Simulation summary

amorphous TiO2 with 4.1 OH/nm², reaction OH* + aniline → NHPh* + H2O, in-plane cell area 1.46 nm² by r2SCAN+rVV10 (remark: not checked against measurements; one patch of a glass that a learned potential made) -> reaction energy (from the separated reactants to the adsorbed products) -0.80 eV, reaction energy (from the separated reactants to the separated products) 0.05 eV, desorption energy of the gaseous product 0.86 eV
gas-phase protolysis Ru(dmpd)2 + HCOOH → Ru(HCOO)(dmpd) + Hdmpd, Hdmpd: 2,4-dimethyl-1,3-pentadiene, dmpd: 2,4-dimethylpentadienyl by PW6B95-D3(BJ)//ωB97X-D3(BJ) (remark: the same calculation in ωB97M-V missed its lab check on transition metals' reaction enthalpies) -> reaction enthalpy at 298 K 74.4 kJ/mol
interstitial oxygen in amorphous indium gallium zinc oxide (In:Ga:Zn = 4:1:1), at a site where it rests at charge 0 as a peroxide ion, with O bonded to In at 2.15 Å, In at 2.37 Å, and O bonded to In at 2.15 Å, In at 2.28 Å, In at 2.38 Å, Fermi level at the conduction band minimum, against ½O2 by HSE06 (relaxed in HSE06) (remark: a learned potential made the glass; not checked against measurements, and a related check on crystals missed; one site in one model) -> formation energy (charge 0) 0.83 eV, formation energy (charge -1) 0.86 eV, formation energy (charge -2) -0.09 eV
molybdenum disilicide [I4/mmm], isolated [100] nanowire with a diameter of 1.65 nm, made, 51 atoms per unit cell, composition Mo17Si34, T = 300 K, transport along the wire axis by RPBE on rescaled r2SCAN geometries (remark: not checked against measurements; functionals differ widely on its moments; its moments gain little, and may vanish with more k-points; the k-mesh may miscount a channel) -> ballistic conductance 9.07 G₀, ballistic conductance per cross-sectional area 0.324 ×10¹⁵ S/m², ratio to the bulk's ballistic conductance per area 2.91, ratio to the bulk's conductivity (at the same constant relaxation time) 1.32
palladium [Fm-3m], coherent twin boundary with (111) as the twin plane, 2% biaxial tensile strain in the plane by r²SCAN (remark: rough) -> expansion normal to the fault 0.02 Å
Cu(111) (clean surface), reaction HfCp(NMe2)3 → Hf(C5H5)(NMe2)2* + NMe2* (HfCp(NMe2)3 = (cyclopentadienyl)tris(dimethylamido)hafnium) at a full inhibitor layer of trichloro(propyl)silane (bound by Si(nPr)Cl3 → SiC3H7Cl2* + Cl*; 2.0 per nm²), 1.48 nm² periodic slab, gas held at 10 Pa by transition-state theory on optB88-vdW//r2SCAN+rVV10 (remark: not checked against measurements; a product has no bond to the surface, and might desorb; an unconfirmed saddle; other bonds change too; the inhibitors move aside, over an unknown barrier; the product can fall back, so it assumes a further step that takes 1 s; with estimated vibrations) -> log10 of the net rate per site in s⁻¹, ignoring competing reactions (150 °C) -12.0, log10 of the net rate per site in s⁻¹, ignoring competing reactions (250 °C) -12.8, log10 of the net rate per site in s⁻¹, ignoring competing reactions (350 °C) -13.5
gas-phase reaction V(NtBu)(OEt)3 → V(NtBu)(OEt)2 + OEt by r2SCAN-D4//PBE0-D3(BJ) (remark: not checked against measurements) -> bond dissociation enthalpy at 298 K 364.7 kJ/mol
gas-phase reaction CFCl3 → CFCl2 + Cl by a collision-limit estimate on r2SCAN-D4//PBE0-D3(BJ) (remark: not checked against measurements) -> log10 of an upper bound on the high-pressure rate constant in s⁻¹ (200 °C) -14.9, log10 of an upper bound on the high-pressure rate constant in s⁻¹ (300 °C) -9.2, log10 of an upper bound on the high-pressure rate constant in s⁻¹ (400 °C) -5.2
gas-phase oxidative addition WCp2 + NH3 → WH(NH2)Cp2 by ωB97X-D3(BJ) -> Hirshfeld charge on the W in the first reactant 0.20 e, N-H distance (reacting bond in the second reactant) 1.01 Å, N-H Mayer bond order (reacting bond in the second reactant) 1.00, Hirshfeld charge on the N in the second reactant -0.33 e
the gas-phase reaction W(CO)5(NH3) → W(CO)4(NH3) + CO by a collision-limit estimate on ωB97M(2)//PBE0-D3(BJ) (remark: not checked against measurements) -> log10 of an upper bound on the high-pressure rate constant in s⁻¹ (200 °C) -0.3, log10 of an upper bound on the high-pressure rate constant in s⁻¹ (300 °C) 3.1, log10 of an upper bound on the high-pressure rate constant in s⁻¹ (400 °C) 5.5
lanthanum disilicide [I4_1/amd], V_La by r²SCAN (remark: not checked against measurements; a lower path may exist) -> migration volume (in the basal plane) 16.3 Å³, Vineyard attempt frequency (in the basal plane) 72 THz, magnitude of the saddle's imaginary frequency (in the basal plane) 2.4 THz
HfO2 (Pca2₁) doped with Sn at 6.25% of the cation sublattice, (001) epitaxial film, +2% biaxial strain, alloy modeled by one Hf30Sn2O64 SQS by LDA (remark: not checked against measurements) -> mean static permittivity (at fixed strain) 23.3, static permittivity normal to the film (at fixed strain) 23.5, mean optical permittivity 5.15, static permittivity along the long axis a (at fixed strain) 19.9, static permittivity along b (at fixed strain) 26.4, static permittivity along the polar axis c (at fixed strain) 23.5
W(110) (clean surface), inhibitor layer of benzotriazole (bound by benzotriazole → C6H5N3*), in-plane cell area 1.48 nm² by optB88-vdW//r2SCAN+rVV10 (remark: r2SCAN+rVV10 missed its lab check on layers' densities and losses; sensitive to the site) -> reaction energy per added molecule (from 0 to 0.7 per nm²) -5.25 eV, reaction energy per added molecule (from 0.7 to 1.3 per nm²) -5.41 eV, reaction energy per added molecule (from 1.3 to 2 per nm²) -4.43 eV, reaction energy per added molecule (from 2 to 2.7 per nm²) -3.11 eV
wurtzite AlN with Gd on 16.7% of the cation sites, (0001) film at -3% biaxial strain, one quasi-random Al40Gd8N48 cell, lowest unconstrained path found for polarization reversal in 48 formula units by GGA-PBEsol (remark: not checked against measurements) -> switching barrier 64.2 meV per formula unit
formation of SiH3(NH2) and SiH4 from NH3 and Si2H6 in aqueous solution, 1 M in pure H2O, no dissociation, no explicit solvent waters by DLPNO-CCSD(T)/CBS//B3LYP-D4 plus ωB97M-V/SMD solvation (remark: checked against only a few measurements) -> Gibbs energy of reaction at 25 °C -38.6 kJ/mol
a 3-layer stack of GaS in AbbA BccB CaaC stacking, sites lettered from the bottom, anions in capitals by rev-vdW-DF2 (remark: not checked against measurements) -> spacing between the facing atomic planes of layers 1 and 2 (from the bottom) 3.127 Å, spacing between the facing atomic planes of layers 2 and 3 (from the bottom) 3.127 Å
gas-phase reaction ReO3Cl → ReO3 + Cl by PBE0-D3(BJ) -> Re-Cl distance to the leaving ligand in the reactant 2.223 Å, total Wiberg-Mayer bond order to the leaving ligand 0.82, relaxed force constant of the bond that breaks 323 N/m, Bader charge on the leaving ligand in the reactant -0.43 e, electronic dissociation energy to unrelaxed fragments 429 kJ/mol
aqueous cleavage of the Si-O bond of Si(OH)3-OAl(OH)3⁻ (a cluster model of a silicate of Al) by acid hydrolysis with H3O⁺, microsolvated by 3 extra waters, 1 mol/L etchant, associative route by ωB97M-V/SMD//B3LYP-D4 (remark: this method missed its lab check; includes the metal's uptake of water; the metal may hold too few waters; forms with a further bridge, which can be much lower, were left out) -> electronic energy of the reactant complex relative to the separated reactants -103.1 kJ/mol, electronic energy of the first transition state relative to the separated reactants (Si-O forms and H transfer) -31.5 kJ/mol, electronic energy of the first intermediate relative to the separated reactants (adduct) -39.2 kJ/mol, electronic energy of the second transition state relative to the separated reactants (2 H transfers) -15.6 kJ/mol, electronic energy of the second intermediate relative to the separated reactants (adduct) -34.5 kJ/mol, electronic energy of the third transition state relative to the separated reactants (Si-O breaks and H transfer) -32.2 kJ/mol
gaseous RuI3 by ωB97M-V//PBE0-D3(BJ) -> ground-state spin multiplicity 4
gas-phase reaction AlH2(Me-amd) → AlH(CH3NC(CH2)NCH3) + H2, Me-amd: N,N'-dimethylacetamidinate by PBE0-D3(BJ) -> magnitude of the transition state's imaginary frequency 586 cm-1, C-H distance in the transition state (breaking bond) 1.69 Å, Al-H distance in the transition state (breaking bond) 1.954 Å, H-H distance in the transition state (forming bond) 0.934 Å
bare Ru(0001) slab, O atom (bonded to H and C) of intact adsorbed tBuCOOH, surface coverage 0.99 nm⁻² by RPBE ΔSCF on r2SCAN+rVV10 geometries (remark: its lab check passed, but had no case like this) -> core-level O 1s binding energy (from the Fermi level, calibrated to one measured line) 533.07 eV
free-standing (01-11) film of 2 cation layers cut from hexagonal (P-3m1) La2O3, hkl relative to a 3.9 Å × 3.9 Å × 6.1 Å cell, unpassivated by HSE06 on r2SCAN+rVV10 geometries (remark: not checked against measurements; the k-mesh can miss a band edge) -> electron affinity (from the bulk band edge, mean of both faces) 0.46 eV
gas-phase dissociative ionization e⁻ + SnCl2(NEtMe) → SnCl(NEtMe)⁺ + Cl + 2 e⁻ by PBE0-D3(BJ)//ωB97X-D3(BJ) (remark: not checked against measurements) -> thermochemical threshold energy at 0 K 9.96 eV
atomic H adsorbed on Ni-terminated δ-Ni2Si(100) (axes b < a < c) by optB88-vdW//rev-vdW-DF2 (remark: the same calculation in rev-vdW-DF2 missed its lab check) -> formation energy (against H2(g)) -0.22 eV